| Compound | Theory | Remark | Result |
|---|---|---|---|
| Si$_{0.56}$Al$_{0.23}$Mg$_{0.21}$O$_{1.675}$ glass | r2SCAN+rVV10 | a learned potential made the glass | mass per unit volume 2.587 g/cm^3; E-modulus 85.8 GPa; average coordination number of the cations 4.21; mean bond length ⟨d⟩ 1.754 angstrom; energy of formation ΔE$_f$ -3.01 eV atom⁻¹ |
| As$_{25}$Se$_{37}$Te$_{38}$ glass | r2SCAN+rVV10 | a learned potential made the glass | mass per unit volume 5.013 g/cm^3; E-modulus 16.5 GPa; mean coordination number (MCN) 2.31; mean bond length ⟨d⟩ 2.569 angstrom; energy of formation ΔE$_f$ 0.0430 eV atom⁻¹ |
| As$_{0.5}$Se$_{0.3}$Ge$_{0.2}$ glass | r2SCAN+rVV10 | a learned potential made the glass | mass per unit volume 4.676 g/cm^3; E-modulus 27.7 GPa; mean coordination number (MCN) 2.91; mean bond length ⟨d⟩ 2.455 angstrom; energy of formation ΔE$_f$ -0.0107 eV atom⁻¹ |
| Si$_{0.6}$Al$_{0.28}$Mg$_{0.06}$P$_{0.06}$O$_{1.83}$ glass | r2SCAN+rVV10 | a learned potential made the glass | mass per unit volume 2.342 g/cm^3; E-modulus 72.6 GPa; average coordination number of the cations 4.10; mean bond length ⟨d⟩ 1.686 angstrom; energy of formation ΔE$_f$ -2.96 eV atom⁻¹ |
| Si$_{0.58}$Mg$_{0.33}$Ta$_{0.09}$O$_{1.715}$ glass | a learned potential | - | density (d) 3.049 g/cm^3; atomic density (N) 73.27 atoms/nm³; average coordination number of the cations 4.369 |
| Ag$_5$As$_{12}$Ge$_{50}$S$_{33}$ glass | r2SCAN+rVV10 | a learned potential made the glass | mass per unit volume 4.368 g/cm^3; E-modulus 42.1 GPa; mean coordination number (MCN) 3.39; mean bond length ⟨d⟩ 2.452 angstrom; energy of formation ΔE$_f$ -0.0371 eV atom⁻¹ |
| Zn$_{0.61}$Ga$_{0.26}$W$_{0.13}$O$_{1.39}$ glass | r2SCAN+rVV10 | a learned potential made the glass | mass per unit volume 5.806 g/cm^3; E-modulus 80.8 GPa; average coordination number of the cations 4.43; mean bond length ⟨d⟩ 1.935 angstrom; energy of formation ΔE$_f$ -1.83 eV atom⁻¹ |
| As$_{36}$Ge$_{27}$Te$_{37}$ glass | r2SCAN+rVV10 | a learned potential made the glass | mass per unit volume 5.208 g/cm^3; E-modulus 27.5 GPa; mean coordination number (MCN) 2.94; mean bond length ⟨d⟩ 2.578 angstrom; energy of formation ΔE$_f$ 0.0815 eV atom⁻¹ |
| In$_{0.53}$Al$_{0.3}$Ga$_{0.11}$Si$_{0.06}$O$_{1.53}$ glass | r2SCAN+rVV10 | a learned potential made the glass | mass per unit volume 5.486 g/cm^3; E-modulus 112 GPa; average coordination number of the cations 5.09; mean bond length ⟨d⟩ 2.004 angstrom; energy of formation ΔE$_f$ -2.31 eV atom⁻¹ |
| As$_{28}$Ge$_{21}$Se$_{22}$Te$_{29}$ glass | r2SCAN+rVV10 | a learned potential made the glass | mass per unit volume 4.918 g/cm^3; E-modulus 20.4 GPa; mean coordination number (MCN) 2.70; mean bond length ⟨d⟩ 2.525 angstrom; energy of formation ΔE$_f$ 0.00140 eV atom⁻¹ |
| Zn$_{0.73}$Ge$_{0.27}$O$_{1.27}$ glass | r2SCAN+rVV10 | a learned potential made the glass | mass per unit volume 5.221 g/cm^3; E-modulus 86.4 GPa; average coordination number of the cations 4.29; mean bond length ⟨d⟩ 1.934 angstrom; energy of formation ΔE$_f$ -1.65 eV atom⁻¹ |
| amorphous Ge15As7Se78 | r2SCAN+rVV10 | a learned potential made the glass | mass per unit volume 4.198 g/cm^3; E-modulus 12.6 GPa; mean coordination number (MCN) 2.37; mean bond length ⟨d⟩ 2.382 angstrom; energy of formation ΔE$_f$ -0.0683 eV atom⁻¹ |
| amorphous Zr67Lu33 oxynitride with 50% N | r2SCAN+rVV10 | a learned potential made the glass | mass per unit volume 6.729 g/cm^3; E-modulus 127 GPa; average coordination number of the cations 5.65; mean bond length ⟨d⟩ 2.185 angstrom; energy of formation ΔE$_f$ -2.63 eV atom⁻¹ |
| Al$_{0.59}$Si$_{0.3}$Y$_{0.11}$O$_{1.65}$ glass | r2SCAN+rVV10 | a learned potential made the glass | mass per unit volume 3.129 g/cm^3; E-modulus 110 GPa; average coordination number of the cations 4.52; mean bond length ⟨d⟩ 1.836 angstrom; energy of formation ΔE$_f$ -3.20 eV atom⁻¹ |
| Zn$_{0.41}$Ga$_{0.3}$In$_{0.29}$O$_{1.295}$ glass | r2SCAN+rVV10 | a learned potential made the glass | mass per unit volume 5.885 g/cm^3; E-modulus 96.6 GPa; average coordination number of the cations 4.66; mean bond length ⟨d⟩ 2.016 angstrom; energy of formation ΔE$_f$ -1.76 eV atom⁻¹ |
| SiBO$_x$N$_y$ glass (Si:B = 86:14, O:N = 15:85) | r2SCAN+rVV10 | a learned potential made the glass | mass per unit volume 2.903 g/cm^3; E-modulus 218 GPa; average coordination number of the cations 3.88; mean bond length ⟨d⟩ 1.700 angstrom; energy of formation ΔE$_f$ -1.26 eV atom⁻¹ |
| Hf$_{0.31}$Nb$_{0.25}$W$_{0.23}$Zr$_{0.21}$O$_{2.355}$ glass | r2SCAN+rVV10 | a learned potential made the glass | mass per unit volume 6.214 g/cm^3; E-modulus 85.6 GPa; average coordination number of the cations 5.92; mean bond length ⟨d⟩ 2.023 angstrom; energy of formation ΔE$_f$ -3.06 eV atom⁻¹ |
| In$_{0.56}$Ga$_{0.29}$Zn$_{0.1}$W$_{0.05}$O$_{1.525}$ glass | r2SCAN+rVV10 | a learned potential made the glass | mass per unit volume 6.391 g/cm^3; E-modulus 105 GPa; average coordination number of the cations 5.18; mean bond length ⟨d⟩ 2.059 angstrom; energy of formation ΔE$_f$ -1.86 eV atom⁻¹ |
| glassy Co$_{81}$Hf$_{10}$Ta$_9$ | r2SCAN meta-GGA | a learned potential made the glass | mass per unit volume 10.92 g/cm^3; mean coordination number (MCN) 12.6; mean bond length ⟨d⟩ 2.606 angstrom; energy of formation ΔE$_f$ -0.00569 eV atom⁻¹ |
| amorphous Sb37Ge24Se39 | r2SCAN+rVV10 | a learned potential made the glass | mass per unit volume 5.282 g/cm^3; E-modulus 29.6 GPa; mean coordination number (MCN) 2.93; mean bond length ⟨d⟩ 2.625 angstrom; energy of formation ΔE$_f$ -0.0620 eV atom⁻¹ |
| Ta$_{0.53}$Si$_{0.24}$Al$_{0.23}$O$_{2.15}$ glass | r2SCAN+rVV10 | a learned potential made the glass | mass per unit volume 5.597 g/cm^3; E-modulus 86.9 GPa; average coordination number of the cations 4.82; mean bond length ⟨d⟩ 1.841 angstrom; energy of formation ΔE$_f$ -3.03 eV atom⁻¹ |
| HfLaO$_x$N$_y$ glass (Hf:La = 60:40, O:N = 83:17) | r2SCAN+rVV10 | a learned potential made the glass | mass per unit volume 8.245 g/cm^3; E-modulus 115 GPa; average coordination number of the cations 6.35; mean bond length ⟨d⟩ 2.286 angstrom; energy of formation ΔE$_f$ -3.38 eV atom⁻¹ |
| Hf$_{0.45}$Al$_{0.29}$La$_{0.26}$O$_{1.725}$ glass | r2SCAN+rVV10 | a learned potential made the glass | mass per unit volume 7.017 g/cm^3; E-modulus 116 GPa; average coordination number of the cations 6.04; mean bond length ⟨d⟩ 2.166 angstrom; energy of formation ΔE$_f$ -3.61 eV atom⁻¹ |
| As$_{42}$S$_{38}$Sb$_7$Se$_{13}$ glass | r2SCAN+rVV10 | a learned potential made the glass | mass per unit volume 3.812 g/cm^3; E-modulus 15.8 GPa; mean coordination number (MCN) 2.50; mean bond length ⟨d⟩ 2.384 angstrom; energy of formation ΔE$_f$ -0.0574 eV atom⁻¹ |
| HfAlO$_x$N$_y$ glass (Hf:Al = 91:9, O:N = 77:23) | r2SCAN+rVV10 | a learned potential made the glass | mass per unit volume 9.273 g/cm^3; E-modulus 146 GPa; average coordination number of the cations 5.97; mean bond length ⟨d⟩ 2.100 angstrom; energy of formation ΔE$_f$ -3.18 eV atom⁻¹ |
| HfAlZrO$_x$N$_y$ glass (Hf:Al:Zr = 70:22:8, O:N = 70:30) | r2SCAN+rVV10 | a learned potential made the glass | mass per unit volume 8.420 g/cm^3; E-modulus 168 GPa; average coordination number of the cations 5.79; mean bond length ⟨d⟩ 2.081 angstrom; energy of formation ΔE$_f$ -2.98 eV atom⁻¹ |
| Hf$_{0.54}$Y$_{0.24}$Al$_{0.11}$Ti$_{0.11}$O$_{1.825}$ glass | r2SCAN+rVV10 | a learned potential made the glass | mass per unit volume 7.304 g/cm^3; E-modulus 142 GPa; average coordination number of the cations 6.17; mean bond length ⟨d⟩ 2.122 angstrom; energy of formation ΔE$_f$ -3.68 eV atom⁻¹ |
| amorphous Al76Si24 oxide | r2SCAN+rVV10 | a learned potential made the glass | mass per unit volume 3.000 g/cm^3; E-modulus 141 GPa; average coordination number of the cations 4.53; mean bond length ⟨d⟩ 1.780 angstrom; energy of formation ΔE$_f$ -3.14 eV atom⁻¹ |
| amorphous Ge36Ga24Se33S7 | r2SCAN+rVV10 | a learned potential made the glass | mass per unit volume 4.787 g/cm^3; E-modulus 51.5 GPa; mean coordination number (MCN) 3.43; mean bond length ⟨d⟩ 2.455 angstrom; energy of formation ΔE$_f$ -0.260 eV atom⁻¹ |
| glassy B$_{16}$Fe$_{56}$Si$_{12}$Ta$_{16}$ | r2SCAN meta-GGA | a learned potential made the glass | mass per unit volume 9.212 g/cm^3; mean coordination number (MCN) 12.0; mean bond length ⟨d⟩ 2.557 angstrom; energy of formation ΔE$_f$ -0.0637 eV atom⁻¹ |
| amorphous Si45Al29Sc20Y6 oxynitride with 6% N | a learned potential | - | density (d) 2.953 g/cm^3; atomic density (N) 77.49 atoms/nm³; average coordination number of the cations 4.574 |
| amorphous Zr55Nb36B9 | r2SCAN meta-GGA | a learned potential made the glass | mass per unit volume 7.046 g/cm^3; mean coordination number (MCN) 12.2; mean bond length ⟨d⟩ 3.063 angstrom; energy of formation ΔE$_f$ 0.0691 eV atom⁻¹ |